Computed values

With DFT-LDA, we obtain for SrLi2Pt in Cmcm an electronic density of states near the Fermi level (within about 0.2 eV) of 0.304 states/eV per atom.

Calculations on VPt2S2Se4 in P3m1 (no spin) with DFT-LDA (remark: doubtful: it includes the strain energy of another functional's geometry) yield a ΔE with respect to the FM-initialized state of 105.7 meV per V atom.

Calculations on Ba3Sb2P in P-62m with TM yield a formation energy per atom of -1.04 eV/atom.

In experiments on NaNbO3 (Pm-3m), the band gap is 3.29 eV (cubic perovskite). Calculations on cubic NaNbO3 with SCAN0 yield a calculated E_gap of 4.07 eV.

Calculations on VCo2Si3 in R3m with SevenNet-0 (machine-learned potential) yield an elastic stiffness coefficient c11 of 254.6 GPa, an elastic stiffness coefficient c12 of 166.6 GPa, an elastic stiffness coefficient c13 of 148.0 GPa, an elastic stiffness coefficient c33 of 192.7 GPa and an elastic stiffness coefficient c44 of -13.93 GPa.

With GGA-PBEsol, we obtain for CrMn2Pt in Fm-3m (remark: doubtful; without LO-TO splitting) a maximum zone-center phonon frequency (no LO-TO splitting) of 238 cm⁻¹.

Calculations on MgMn2NbO6 in P1 with HSE yield a cell volume per atom of 11.0 Å^3/atom.

Calculations on A15 Cr3Rh in Pm-3n (+3% shear strain between [110] and [001]) with HSE yield an electronic density of states near the Fermi level (within about 0.2 eV) of 0.811 states/eV per atom, a strain energy of 1.687 meV per atom and a shear stress σ_s of 1.687 GPa.

With r²SCAN, we obtain for Hg2Sn2AsSb3 in Amm2 a cell volume per atom of 33.5 Å^3/atom.

With HSE, we obtain for CaMnCl5 in C2/c a total magnetic moment per atom of 0.57 μB/atom.

With r²SCAN, we obtain for Nb4W2Mo3 in P-3m1 (+1% biaxial strain in the (0001) plane) a cell volume per atom of 16.8 Å^3/atom.

With r²SCAN, we obtain for VAl2Fe in I4/mmm a total magnetic moment per atom of 0.92 μB/atom.